First-principles data

(10-10)-oriented PdZn5 surface [P-62m, #189], 16.3 Å slab | MS-PBEl | WF: 3.92 eV
(100)-oriented PdZn8 surface [I4/mmm, #139], 8.1 Å slab | HISS (remark: doubtful) | mean density of states in a window of roughly ±0.2 eV centred on E_F: 0.304 states/eV per atom
hafnium triselenide [P21/m, #11], substitutional Rh impurity at the Se site (site 1 of 3), 1/24 substitution | HSE06+D3(BJ) | calculated maximum bandgap in the neighbourhood of the Fermi energy: 0.473 eV | calculated energy gap between occupied and unoccupied states: 0.000 eV [experiment: undoped HfSe3 (ZrSe3 type, P21/m): optical gap = 1.02 eV (diffuse reflectance spectroscopy)]
WMn2 [P63/mmc, #194] | LDA (remark: doubtful: it includes the strain energy of another functional's geometry) | ΔH_f: -0.15 eV per atom
(100)-oriented In5Al surface [Cmmm, #65], 10.1 Å slab | r²SCAN (remark: doubtful) | mean density of states in a window of roughly ±0.2 eV centred on E_F: 0.364 states/eV per atom
NiZrP2 [P4/nmm, #129] | r²SCAN | mean density of states in a window of roughly ±0.2 eV centred on E_F: 0.388 states/eV per atom
K2BF6 [Cm] | GGA-PBEsol | mean density of states in a window of roughly ±0.2 eV centred on E_F: 0.424 states/eV per atom
Ti3Rh2Pt2 [C2/m, #12] | PET-OMat-S (machine-learned potential) | isotropic shear modulus μ (Hill approximation): 59.59 GPa | E_VRH: 161.6 GPa | Poisson's ratio from the Hill-averaged bulk and shear moduli: 0.356 | longitudinal sound velocity v_l (polycrystalline): 4.824 km s⁻¹ | v_t (polycrystal): 2.281 km s⁻¹ | Debye temperature from elastic constants: 307.7 K
La3CuO6 [P2/m, #10] | r2SCAN+D3(BJ)-ATM | directional harmonic mean hole mass ⟨1/m_h*⟩⁻¹: 2.563 m_e
(001)-oriented ScMoO4F surface [C2/m, #12], 14.8 Å slab | HISS | IP: 10.92 eV
(10-10)-oriented CsNiI3 surface [P63/mmc, #194], 6.8 Å slab | HSEsol (remark: not the ground state) | largest atomic spin magnetic moment: 1.549 μ_B
(001)-oriented cesium ozonide surface [P21/c, #14], 3.9 Å slab | GGA-PBEsol (remark: doubtful: the cells may differ in a second way, such as a distortion that only some of them made, so their differences needn't come from the stated change) | electron affinity (EA): 3.53 eV